Calculated properties

Ag₃In₂BiO₆ (space group C2/m, no. 12) was studied in PBEsol, where its average distance between In and its 6 nearest neighbours equals 2.193 Å and its average distance between Bi and its 6 nearest neighbours equals 2.350 Å.

Sc₄AlInN₆ (space group Pm, no. 6) was studied in PBEsol, where its average distance between In and its 6 nearest neighbours equals 2.273 Å and its average distance between Al and its 6 nearest neighbours equals 2.159 Å.

AlIn₅WO₁₂ (space group P1, no. 1) was studied in r2SCAN, where its average distance between In and its 6 nearest neighbours equals 2.198 Å.

InGa₃O₆ (space group Pc, no. 7) was studied in PBE, where its average distance between In and its 6 nearest neighbours equals 2.214 Å and its average distance between Ga and its 6 nearest neighbours equals 2.048 Å.

Sc₃InGa₂N₆ (space group C2/m, no. 12) was studied in PBE, where its average distance between In and its 6 nearest neighbours equals 2.302 Å and its average distance between Ga and its 6 nearest neighbours equals 2.214 Å.

Sc₁₀InGaN₁₂ (space group C2/m, no. 12) was studied in PBE, where its average distance between In and its 6 nearest neighbours equals 2.313 Å and its average distance between Ga and its 6 nearest neighbours equals 2.241 Å.

Within PBE, monoclinic InGaO₃ (space group C2/m, no. 12) is found to have an average distance between In and its 6 nearest neighbours of 2.204 Å.

Sc3In2GaN6 (space group C2) was studied in PBE, where its average distance between In and its 6 nearest neighbours equals 2.330 Å and its average distance between Ga and its 6 nearest neighbours equals 2.216 Å.

Within r2SCAN, Sc₃InO₆ (space group Pc, no. 7) is found to have an average distance between In and its 6 nearest neighbours of 2.205 Å and an average distance between Sc and its 6 nearest neighbours of 2.140 Å.

Within PBE, Al3InO6 (space group Pc) is found to have an average distance between In and its 6 nearest neighbours of 2.220 Å and an average distance between Al and its 6 nearest neighbours of 1.959 Å.

Within PBEsol, Y₃InAs₂Br₆ (space group Fmmm, no. 69) is found to have an average distance between In and its 6 nearest neighbours of 2.846 Å.

ScInAl₂O₆ (space group Cm, no. 8) was studied in PBEsol, where its average distance between In and its 6 nearest neighbours equals 2.168 Å and its average distance between Sc and its 6 nearest neighbours equals 2.123 Å.

ScInN2 (space group Cm) was studied in r2SCAN, where its average distance between In and its 6 nearest neighbours equals 2.321 Å.

Within PBE+D3(BJ), Bi4InGaSb2Te12 (space group Pm) is found to have an average distance between In and its 6 nearest neighbours of 3.012 Å and an average distance between Ga and its 6 nearest neighbours of 2.939 Å.

indium(III) oxide (In₂O₃) (space group C2/m, no. 12) was studied in PBEsol, where its average distance between In and its 6 nearest neighbours equals 2.223 Å.

Cu₄InGaAl₂O₈ (space group P2/m, no. 10) was studied in PBE, where its average distance between In and its 6 nearest neighbours equals 2.152 Å and its average distance between Ga and its 6 nearest neighbours equals 2.042 Å.